Simulation summary

According to HSE, monoclinic Al2Ge2O7 (space group C2/c) has a theoretical lowest direct band-gap energy E_dir of 5.620 eV.